{"formula": "decomposition of surface-bound CH₂ to surface-bound CH and hydrogen adatom on Ru(10-15)", "xc": "optB88-vdW//rev-vdW-DF2", "remark": "the same calculation in rev-vdW-DF2 missed its lab check", "transition-state energy relative to the adsorbed reactant [eV]": 0.30}